DFT results

orthorhombic MgGeN₂ (Pna2₁, no. 33), B_{Ge}, sublattice concentration 1/8 by r²SCAN+D3(BJ) -> net spin magnetisation per cell 1 Bohr magnetons, max. atomic spin moment ms 0.326 Bohr magnetons